According to DFT-r2SCAN, Ba₃Al₄O₉ (001) (P1̄) (AlO termination above 2 O) has a theoretical gap at face of 3.64 eV.
According to r2SCAN+U, ScMoF₆ (100) (Fm3̄m) (a half layer of F termination above ScMoF₄ and 2 F) has a theoretical gap at face of 3.29 eV.
At the DFT-r2SCAN level, the (110) surface of Be2C (Fm-3m) (ending in half a plane of Be2C over Be2C) shows a theoretical gap at face of 1.53 eV.
According to DFT-r2SCAN, Zn₃BeO₄ (010) (Pmn2₁) (O termination above Zn) has a theoretical gap at face of 1.66 eV.
According to DFT-r2SCAN, the (001) surface of beta-TaON (P21/c) (ending in N over O) has a theoretical gap at face of 2.20 eV.
At the DFT-r2SCAN level, Ag₂GaAlO₄ (101̄1) (P3̄m1) (a half layer of Ga termination above O) shows a theoretical gap at face of 1.06 eV.
According to DFT-r2SCAN, the (21-30) surface of SiO2 (P6322) (ending in O over Si2O, O and O) has a theoretical gap at face of 3.71 eV.
According to DFT-r2SCAN, potassium amidosulfonate (010) (Pbcm) (2 O termination above 2 H) has a theoretical gap at face of 5.77 eV.
At the DFT-r2SCAN level, CuGaSeS (010) (Cc) (Cu termination above GaSeS) shows a theoretical gap at face of 0.90 eV.
According to DFT-r2SCAN, monoclinic soda ash (101) (NaCO₂ termination above O) has a theoretical gap at face of 3.25 eV.
At the DFT-r2SCAN level, In₆WO₁₂ (0001) (R3̄) (3 O termination above 3 O and 3 In) shows a theoretical gap at face of 2.35 eV.
According to r2SCAN+U, CaMnF₆ (111) (Fm3̄m) (a half layer of Ca termination above 3 F) has a theoretical gap at face of 3.60 eV.
At the r2SCAN+rVV10 level, K₂NaGaP₂ (010) (Ibam) (K termination above P) shows a theoretical gap at face of 1.36 eV.
At the r2SCAN+rVV10 level, silicon ditelluride (101) (I4̄2d) (a half layer of Te termination above Te and Si) shows a theoretical gap at face of 0.82 eV.
According to r2SCAN+U, Mn₂Sn₃O₈ (110) (C2/m) (O termination above O and Mn) has a theoretical gap at face of 1.19 eV.
At the DFT-r2SCAN level, K₄Ti₃S₁₄ (201̄) (C2/c) (a half layer of K₂S₄ termination above S, Ti, S, S, S, K, S, Ti, S, K, S, S, S, Ti, S, K₂S₄ and S) shows a theoretical gap at face of 1.45 eV.
According to DFT-r2SCAN, Al₂GeSe (110) (I4̄2d) (Al₂GeSe termination above Al₂GeSe) has a theoretical gap at face of 1.07 eV.
According to DFT-r2SCAN, orthorhombic bismuth niobate (010) (a half layer of Bi termination above O) has a theoretical gap at face of 3.37 eV.
According to DFT-r2SCAN, orthorhombic perovskite gadolinium orthogallate (100) (2 O termination above Gd) has a theoretical gap at face of 3.27 eV.
According to DFT-r2SCAN, the (102) surface of InGeTaS5 (P-1) (ending in GeS2 over S) has a theoretical gap at face of 0.30 eV.
At the DFT-r2SCAN level, CoSF (001) (P2/m) (a half layer of F termination above a half layer of Co, a half layer of F and S) shows a theoretical gap at face of 0.76 eV.
At the DFT-r2SCAN level, Y₂Cu(SO₄)₂(TeO₃)₂ (011) (P1̄) (a half layer of O termination above a half layer of S₂O₂, O, a half layer of O and Y) shows a theoretical gap at face of 1.69 eV.
At the DFT-r2SCAN level, indium molybdate (010) (Pbcn) (4 O termination above Mo and 2 Mo) shows a theoretical gap at face of 2.28 eV.
According to r2SCAN+U, trivanadium heptoxide (100) (C2/c) (O termination above O and VO) has a theoretical gap at face of 0.52 eV.